formula, symmetry, system, functional, result
Hf2Ni9Sn, P4/mmm, -, r2SCAN, ρλ product along the least favorable axis 165 ×10⁻¹⁶ Ω m²
Ag4ZrSe4, I-42m, -, r²SCAN+rVV10, electron density-of-states effective mass 0.34 m_0; effective conduction band density of states (300 K) 5e+18 per cm³; energy offset of the second conduction band from the first 1.21 eV; hole mass 1.6 m_0; hole DOS effective mass 4.1 m_0; VB effective density of states at 300 K 2.1e+20 per cm³
C12H16CaCl2N4O4, "C2/c, no. 15", -, r²SCAN+rVV10, computed E_g 3.91 eV
Bi2O2S, "Pnnm, no. 58", -, r2SCAN, electron density-of-states effective mass 0.24 m_0; effective conduction band density of states (300 K) 2.9e+18 per cm³; energy offset of the second conduction band from the first 0.58 eV; hole mass 1.0 m_0; hole DOS effective mass 3.0 m_0; VB effective density of states at 300 K 1.3e+20 per cm³
Ga2Mg2Ca5, "Cmce, no. 64", -, r2SCAN, Fermi-level DOS projected onto Ca 3d orbitals (per eV per Ca atom) 0.70; Fermi-level DOS projected onto Ga 4s orbitals (per eV per Ga atom) 0.016; Fermi-level DOS projected onto Ga 4p orbitals (per eV per Ga atom) 0.77
ZnP4, "P21/c, no. 14", -, r2SCAN, Pugh's ratio B/G 1.64; longitudinal sound velocity v_L 5.95 km/s; v_t 3.45 km/s; v_m 3.83 km/s; Debye temperature 432 K; minimum lattice thermal conductivity κ_min 1.0 W m-1 K-1
Tb3OsO7, Cmcm, 189Os Mössbauer spectrum, r2SCAN, isomer shift δ at the Os site referred to the iridium-189 source -0.19 mm/s
IrAgTl2Cl6, "Fm-3m, no. 225", -, r²SCAN+rVV10, energy above hull (E_hull) 18 meV/atom; cohesive energy E_c 3.26 eV/atom; mass density 6.25 g/cm3; formation energy per atom including spin-orbit coupling -0.898 eV/atom